First-principles data

We ran r2SCAN+rVV10 on Pm-3m SrHg(100) on P21/c HfO2(111) (remark: this method failed a lab check: work of separation) and found that its W$_{sep}$ is 0.90 J m-2.
We ran r2SCAN+rVV10 on a nickel(111) coating on corundum-type indium oxide (01−12) (remark: this method failed a lab check: a work of adhesion's change between two substrates) and found that its W$_{sep}$ is 2.12 J m-2, its work of adhesion (limited to the metal's work of cohesion) is 2.12 J m-2 and its Young–Dupré contact angle is 98 deg.